Simulation summary

lithium thulium oxide (No. 62) by r²SCAN -> formation energy -3.27 eV atom⁻¹
LiY₂Zn₂ (No. 127) by r²SCAN -> formation energy -0.24 eV atom⁻¹
indium fluoride (No. 167) by r²SCAN -> formation energy -2.81 eV atom⁻¹; vs experimental value: formation enthalpy = -1189.9 kJ/mol, or -3.0831 eV/atom (298 K)
ZnBN (No. 164) by r²SCAN -> formation energy -0.90 eV atom⁻¹
O3-NaScO₂ (No. 166) by r²SCAN -> formation energy -3.11 eV atom⁻¹
LiPb2NdS4 (Cmmm) by r²SCAN+rVV10 -> formation energy -1.33 eV atom⁻¹
RbVMoO₆ (No. 9) by r²SCAN -> formation energy -2.34 eV atom⁻¹
Ti₃SnB₄ (No. 187) by r²SCAN -> formation energy -0.92 eV atom⁻¹